formula & space group & case & method & remark & result \\
\hline
gas-phase electron-impact dissociative ionization GeHCl$_{2}$ + e⁻ → Cl⁺ + GeHCl + 2e⁻ & - & - & PBE0-D3(BJ)//ωB97X-D3(BJ) & not checked against measurements & thermochemical threshold at 0 K 15.66 eV \\
Si vacancy close to the interface of a Si$_{0.75}$Ge$_{0.25}$ epilayer pseudomorphically strained to Si(001) & - & 2.1 Å into the Si0.75Ge0.25 from interface 1, at a site bonded to 4 Si & HSE06 & one site in one model; a nearby site is lower; a lower state of another sort isn't counted; this method missed its lab check & vertical CTL from q = 0 to q = -1 with respect to the Si$_{0.75}$Ge$_{0.25}$ VBM 0.73 eV; lattice relaxation energy following the vertical 0 → -1 transition 0.19 eV; vertical CTL from q = -1 to q = 0 with respect to the Si$_{0.75}$Ge$_{0.25}$ VBM 0.38 eV; lattice relaxation energy following the vertical -1 → 0 transition 0.17 eV; ΔQ (0/-1) 2.8 amu^½ Å \\
the gas-phase reaction SiCl3OCH(CH3)2 → CH3CHCH2 + SiCl3OH & - & - & PBE0-D3(BJ) & not checked against measurements & reaction enthalpy at 298 K 76.6 kJ mol⁻¹; entropy of reaction at 298 K and 1 bar 184 J/(mol K) \\
gas-phase dissociative electron attachment e⁻ + Mo(MeCp)(NO) → Mo(NO) + MeCp⁻ & - & - & PBE0-D3(BJ)//ωB97X-D3(BJ) & not checked against measurements; a ground state's spin is unsure & thermochemical threshold at 0 K 1.92 eV \\
formation of the O⁺ fragment ion from gaseous Zr(O)H⁺ by neutral loss of ZrH & - & - & ωB97M-V//ωB97X-D3(BJ) & not checked against measurements; a ground state's spin is unsure & ΔE of dissociation at 0 K 14.72 eV \\
triclinic Hf$_{3}$Ni$_{7}$ & P$\bar{1}$ & r2SCAN structure, axes a < b < c & PBEsol + Boltzmann transport with a constant mean free path & the same calculation in r2SCAN missed its lab check & effective carrier density derived from the magnitude of the averaged Hall coefficient at 295 K 5.16 ×10²² cm⁻³; ratio of Hall mobility to mean free path (in nm) at 295 K 0.573 cm²/Vs \\
SiC & P63mc & recoiling C atom, 4H polytype, on one of the polytype's inequivalent sites, bonded to 4 Si, 192-atom cell at 0 K, kicked along [-0.03 -0.97 1 0.8], 57° from pointing at a bonded neighbour, on a line that passes 1.6 Å from the Si atom 4.1 Å ahead, one trajectory after a recoil of 22.6 eV & r2SCAN molecular dynamics & - & PKA displacement magnitude Δr(t = 2.36 fs) 0.44 Å; PKA displacement magnitude Δr(t = 3.55 fs) 0.65 Å; PKA displacement magnitude Δr(t = 4.78 fs) 0.86 Å; PKA displacement magnitude Δr(t = 7.43 fs) 1.27 Å; PKA displacement magnitude Δr(t = 11.18 fs) 1.78 Å; PKA displacement magnitude Δr(t = 16.42 fs) 2.38 Å \\
gaseous P(SiH3)3 & - & name: tris(silyl)phosphine & B2GP-PLYP-D3(BJ)//ωB97X-D3(BJ) & not checked against measurements & ionisation energy (vertical) 9.38 eV; adiabatic ionization energy 8.14 eV \\
Si substituted for Mo at the (211) twin boundary of C11b-type MoSi$_{2}$ & - & one antisite atom per 0.85 nm² & GGA-PBEsol & not checked against measurements; the antisite atom relaxes over 1 Å off that site & ΔE$_{seg}$ for the lowest-energy segregation site, bulk MoSi$_{2}$ substitutional reference (negative = attractive) -2.39 eV \\
the aqueous equilibrium [In(C2H3N3)(H2O)5]³⁺ ⇌ [In(C2H3N3)(OH)(H2O)4]²⁺ + H⁺ & - & ligand, in any protonation state: 1,2,4-triazole & ωB97M-V/SMD//B3LYP-D4 with 12 explicit outer waters plus a DLPNO-CCSD(T) correction found without them & the same calculation in ωB97M-V/SMD missed its lab check; the method's mean absolute error on like measurements is 1.9 log units; a structure keeps a stray imaginary mode & pKa (25 °C) 3.3 \\
monoclinic ordered In$_{0.125}$Al$_{0.875}$N & Cm & Zn on the Al site, an ordered alloy, on the 4b site with 4 N neighbours at a mean 1.90 Å & r2SCAN with HSE06 band edges + a polaron self-interaction correction & may be too deep; the host's gap may be too narrow; this method missed its lab check & (0/-1) acceptor level above the valence band 1.21 eV; (0/-1) acceptor level below the conduction band 3.32 eV \\
aqueous equilibrium [GeCl3(OH)2]⁻ + Cl⁻ + H⁺ ⇌ [GeCl4(OH)(H2O)]⁻ & - & - & DLPNO-CCSD(T)/CBS//B3LYP-D4 plus ωB97M-V/SMD solvation with no outer waters and a literature proton hydration energy & not checked against measurements, and ωB97M-V/SMD's mean absolute error on binding constants is 8.1 log units & common logarithm of the reaction equilibrium constant at 25 °C -2.3 \\